Computed values

formula & system & method & remark & total reaction energy per atom removed [eV] \\
\hline
amorphous AlF3 & reaction Al* + 3 F* + 3 Zn(C2H5)2(g) → Al vacancy + Al(C2H5)3(g) + 3 ZnF(C2H5)(g) at a top Al atom (originally bonded to 5 F), 1.39 nm² cell & RPBE//r2SCAN+rVV10 & r2SCAN+rVV10 missed its lab check on which materials etch; one site of one small amorphous model & 4.58 \\